DFT results

* W(110) without adsorbates, one impact of a neutral 50 eV Ar atom, θ_i = 30° from the normal, impact parameters b_1 = 1.73 Å and b_2 = 0.96 Å (both top-layer W), T_s = 0 K, at F_max on the projectile: RPBE on r2SCAN geometries (remark: not checked against measurements; one trajectory, not a mean) potential energy V (zero for the slab at rest with the projectile far away) 34.34 eV
* Si(111), with one H on each top Si atom, one impact of a neutral 25 eV Ar atom, incident along the normal, aimed at a point 0.1 Å from the highest Si atom, on a line that passes 0.10 Å from H 1.5 Å above the top and 0.10 Å from Si at the top, slab at 0 K, at the moment of the greatest force on the projectile: PBEsol on r2SCAN geometries (remark: not checked against measurements; one trajectory, not a mean) potential energy V (zero for the slab at rest with the projectile far away) 7.07 eV
* clean monoclinic HfO2(-111) surface, one impact of a neutral 5 eV Cl atom, impacting along the normal, in-plane distances 0.80 Å from O (1.2 Å below the top) and 1.59 Å from Hf (1.2 Å below the top), at 0 K, when the force on the projectile peaks: PBEsol on r2SCAN geometries (remark: not checked against measurements; one trajectory, not a mean) potential energy V (zero for the slab at rest with the projectile far away) 2.32 eV
* amorphous SiO2 bearing F, in a rearranged configuration, one impact of a neutral 35 eV Ar atom, normal incidence, aim point 0.1 Å from the highest-lying Si, line–atom distances 0.89 Å (F, 0.8 Å above top) and 0.10 Å (Si, 0.4 Å below top), 0 K slab, at the peak of the force on the projectile: r²SCAN (remark: not checked against measurements; one trajectory, not a mean; a learned potential made the glass) potential energy V (zero for the slab at rest with the projectile far away) 9.09 eV